crystal; symmetry; case; method; remark; result
Ti5VAu2; P-4m2; neutral gold-on-vanadium antisite (Au_{V}), 32-atom simulation cell; vdW-DF3-opt1; -; average DOS within approximately ±0.4 eV of the Fermi level 1.032 states/eV per atom
MnRu15Si8; Cm; -; PBEsol; -; "average DOS within approximately ±0.4 eV of the Fermi level 0.783 states/eV per atom; spin polarisation near the Fermi level -0.52 %; largest local magnetic moment (spin contribution) 2.384 μB"
Ba3Fe2SnO9; P4/mmm; -; PBEsol; -; "average DOS within approximately ±0.4 eV of the Fermi level 0.218 states/eV per atom; spin polarisation near the Fermi level -20.73 %; largest local magnetic moment (spin contribution) 2.868 μB"
ZrFeCoIn; F-43m; substitutional tantalum on the zirconium site (TaZr), with 25% tantalum; SCAN; -; average DOS within approximately ±0.4 eV of the Fermi level 0.705 states/eV per atom
HfZrTaSi6; P2; neutral Hf-on-Ta antisite, 36-atom cell; TASK; -; average DOS within approximately ±0.4 eV of the Fermi level 0.258 states/eV per atom
Y2CuAl3; P3m1; substitutional zinc on the copper site (ZnCu), 1 of 4 replaced; r²SCAN; -; average DOS within approximately ±0.4 eV of the Fermi level 0.386 states/eV per atom
ZrWN2; P-6m2; O substituting for N (next to 2 W and 3 Zr), 1 in 16; optB88-vdW; -; average DOS within approximately ±0.4 eV of the Fermi level 0.396 states/eV per atom
NpSi2; C2/c; substitutional calcium on the neptunium site (CaNp), 1 of 8 replaced; optPBE-vdW; -; "average DOS within approximately ±0.4 eV of the Fermi level 1.570 states/eV per atom; spin polarisation near the Fermi level 8.28 %; total spin magnetic moment of the cell 3.918 μB; largest local magnetic moment (spin contribution) 3.575 μB"
Ti2Ir3Rh3; P-6m2; substitutional vanadium on the titanium site (site 2 of 2), 1 of 6 replaced; PBEsol; -; average DOS within approximately ±0.4 eV of the Fermi level 0.821 states/eV per atom
HfAg3; P4/nmm; neutral missing silver atom (VAg) (site 2 of 3), 32-atom simulation cell; PBEsol; -; average DOS within approximately ±0.4 eV of the Fermi level 0.356 states/eV per atom
TaV2Mn3; P4/mmm; -; HISS; -; average DOS within approximately ±0.4 eV of the Fermi level 0.176 states/eV per atom
In5Ga2As2Sb5; Cm; substitutional magnesium on the indium site (MgIn) (site 3 of 5), 1 of 15 replaced; r2SCAN+SOC; -; average DOS within approximately ±0.4 eV of the Fermi level 0.116 states/eV per atom
CrB-type TaB; -; substitutional hafnium on the tantalum site (HfTa), 1 of 14 replaced; HSE06; -; average DOS within approximately ±0.4 eV of the Fermi level 0.156 states/eV per atom
Y3AlN; Pm-3m; -; r2SCAN+SOC; -; average DOS within approximately ±0.4 eV of the Fermi level 0.381 states/eV per atom
Mg3Ni8Sn; Cm; -; HSE06; -; average DOS within approximately ±0.4 eV of the Fermi level 0.588 states/eV per atom
Au4Cu2Zn3; C2/m; -; r2SCAN+SOC; -; average DOS within approximately ±0.4 eV of the Fermi level 0.264 states/eV per atom
WGeSi; Fmm2; -; HSE06; -; average DOS within approximately ±0.4 eV of the Fermi level 0.100 states/eV per atom
Ti2IrSi2; C2/m; substitutional manganese on the iridium site (MnIr), 1 of 6 replaced; LDA; -; average DOS within approximately ±0.4 eV of the Fermi level 0.670 states/eV per atom
Ru2B3; P6_3/mmc; substitutional indium on the ruthenium site (InRu), 1 of 16 replaced; PBEsol; -; average DOS within approximately ±0.4 eV of the Fermi level 0.255 states/eV per atom
Mg4Co; I4/m; substitutional cadmium on the magnesium site (CdMg), 1 of 20 replaced; r²SCAN; -; average DOS within approximately ±0.4 eV of the Fermi level 0.433 states/eV per atom
Cu4In3Sn; Pmm2; neutral indium-on-tin antisite (InSn), 32-atom simulation cell; r2SCAN+SOC; -; average DOS within approximately ±0.4 eV of the Fermi level 0.299 states/eV per atom
PuOCl; P4/nmm; -; r²SCAN; doubtful; "average DOS within approximately ±0.4 eV of the Fermi level 0.809 states/eV per atom; spin polarisation near the Fermi level 100 %"
MgAgSb; I-4c2; Bi substituting for Sb, 1 in 8; HISS; -; average DOS within approximately ±0.4 eV of the Fermi level 0.035 states/eV per atom
CaTi2Ir3; P4/mmm; neutral native calcium interstitial (Ca_{i}), 54-atom simulation cell; HISS; doubtful; average DOS within approximately ±0.4 eV of the Fermi level 0.292 states/eV per atom